{"compound": "trigonal Al3B3N5Sb", "space_group": "P3m1, no. 156", "method": "LDA", "mean density of states in a window of roughly ±0.4 eV centred on E_F [states/eV per atom]": 0.124}
{"compound": "LiF2", "system": "sheet", "method": "PBE+U", "remark": "doubtful", "mean density of states in a window of roughly ±0.4 eV centred on E_F [states/eV per atom]": 1.326}
{"compound": "orthorhombic YScTa2Ga4As4", "space_group": "C222, no. 21", "system": "-1% uniaxial deformation along [100]", "method": "PBEsol", "mean density of states in a window of roughly ±0.4 eV centred on E_F [states/eV per atom]": 0.426, "strain-induced change in total energy [meV per atom]": 1.207, "σ_uniaxial (tensile > 0) [GPa]": -2.269}
{"compound": "Li8VO6", "space_group": "R-3", "method": "SCAN", "remark": "doubtful", "mean density of states in a window of roughly ±0.4 eV centred on E_F [states/eV per atom]": 0.189, "spin polarisation in the vicinity of the Fermi level [%]": 100}
{"compound": "Ag5CuSn2", "space_group": "P21/m", "system": "+1.2% uniaxial strain along [001]", "method": "r²SCAN", "mean density of states in a window of roughly ±0.4 eV centred on E_F [states/eV per atom]": 0.244}
{"compound": "rhombohedral ordered Ta0.75Nb0.25Co2", "space_group": "R3m, no. 160", "system": "+3% isotropic strain within the (0001) plane", "method": "PBEsol", "mean density of states in a window of roughly ±0.4 eV centred on E_F [states/eV per atom]": 1.545, "spin polarisation in the vicinity of the Fermi level [%]": -14.58, "highest spin moment of any atom [μ_B]": 0.701}
{"compound": "hexagonal ordered Hf0.5Zr0.5N", "space_group": "P-6m2, no. 187", "system": "-3% uniaxial deformation along [0001]", "method": "PBE", "mean density of states in a window of roughly ±0.4 eV centred on E_F [states/eV per atom]": 0.226}
{"compound": "orthorhombic LaCo5", "space_group": "Cccm, no. 66", "system": "-2.4% uniaxial deformation along [010]", "method": "LDA", "remark": "doubtful", "mean density of states in a window of roughly ±0.4 eV centred on E_F [states/eV per atom]": 1.531, "spin polarisation in the vicinity of the Fermi level [%]": -46.73}
{"compound": "TaNBr", "space_group": "P-3m1", "method": "PBE", "mean density of states in a window of roughly ±0.4 eV centred on E_F [states/eV per atom]": 0.517}
{"compound": "orthorhombic Mo7CrN8", "space_group": "Pmm2, no. 25", "system": "+2.4% isotropic strain within the (001) plane", "method": "LDA", "mean density of states in a window of roughly ±0.4 eV centred on E_F [states/eV per atom]": 0.494}
{"compound": "WMoTe4", "space_group": "Pm", "system": "+2% biaxial strain in the (001) plane", "method": "PBE+D3(BJ)", "mean density of states in a window of roughly ±0.4 eV centred on E_F [states/eV per atom]": 0.354, "strain-induced change in total energy [meV per atom]": 9.774, "average in-plane normal stress (+ tensile, − compressive) [GPa]": 3.206}
{"compound": "zeta phase FeZn13", "system": "sheared by +4.5% between the [100] and [010] axes", "method": "PW91", "mean density of states in a window of roughly ±0.4 eV centred on E_F [states/eV per atom]": 0.294, "strain-induced change in total energy [meV per atom]": 6.576, "shear stress σ_s [GPa]": 3.330}
{"compound": "TiMo2TaO8", "space_group": "Pmm2", "method": "rVV10", "mean density of states in a window of roughly ±0.4 eV centred on E_F [states/eV per atom]": 0.388}
{"compound": "GdFeO3-type BiNiO3", "system": "+3% isotropic strain within the (001) plane", "method": "PBE", "mean density of states in a window of roughly ±0.4 eV centred on E_F [states/eV per atom]": 0.482}
{"compound": "orthorhombic MnCoNi2", "space_group": "Pmmm, no. 47", "method": "PBE", "mean density of states in a window of roughly ±0.4 eV centred on E_F [states/eV per atom]": 1.211, "highest spin moment of any atom [μ_B]": 2.815}
{"compound": "trigonal Hf2W2AlC3", "space_group": "P-3m1, no. 164", "method": "PBE", "mean density of states in a window of roughly ±0.4 eV centred on E_F [states/eV per atom]": 0.337}